DFT-PBEsol predicts that Zn-site Ta (Ta_{Zn}) in indium gallium zinc oxide (ZnInGaO4) [#160] (modeled as ordered, charge state q = +3) (remark: its small supercell probably lowers the symmetry) has an on-site force constant of Ta along the softest direction of 36.7 eV/Å², an on-site force constant of Ta along the intermediate principal axis of 46.0 eV/Å² and an on-site force constant of Ta along the stiffest direction of 46.1 eV/Å².
DFT-r2SCAN gives Zn-site Ta (Ta_{Zn}) in wurtzite zinc oxide (q = +3) an on-site force constant of Ta along the softest direction of 40.5 eV/Å², an on-site force constant of Ta along the intermediate principal axis of 47.4 eV/Å² and an on-site force constant of Ta along the stiffest direction of 47.4 eV/Å².
DFT-PBEsol gives Ta on Si's site in diamond cubic Si [Fd-3m] (charge -1, 2 unpaired electrons) (remark: from a small supercell, whose images affect the defect strongly) an isotropic on-site force constant of Ta of 14.9 eV/Å².
DFT-r2SCAN predicts that C-site Ta (Ta_{C}) in 4H-silicon carbide [#186] (4H phase, k site of the C sublattice, net charge +1, with off-center relaxation of Ta) has an on-site force constant of Ta along the softest direction of 18.4 eV/Å², an on-site force constant of Ta along the intermediate principal axis of 37.6 eV/Å² and an on-site force constant of Ta along the stiffest direction of 37.7 eV/Å².
DFT-HSE06 gives Ga-site Ta (Ta_{Ga}) in corundum-type gallium oxide (q = +2) an on-site force constant of Ta along the softest direction of 32.0 eV/Å², an on-site force constant of Ta along the intermediate principal axis of 37.0 eV/Å² and an on-site force constant of Ta along the stiffest direction of 37.0 eV/Å².